Calculated properties

We ran r2SCAN+rVV10 on the band of the O-H stretch of hydrogen-bonded OH bonded to Hf (one mode per cell) at the reacting site before the step O-H* + O-Hf(OH)3* → (O)2Hf(OH)2* + H2O (earlier: HfCl4 binds at O-H and loses Cl as HCl, then H2O replaces the grafted group's Cl with OH, releasing HCl (three times)) on OH-terminated amorphous SiO₂ (4.1 OH nm⁻²) (computational cell 1.5 nm² in area) (remark: such values missed their lab check in r2SCAN+rVV10; one small patch, and a learned potential made the glass; rough for a hydrogen-bonded group) and found that its anharmonic wavenumber (Morse estimate) is 3582 cm-1.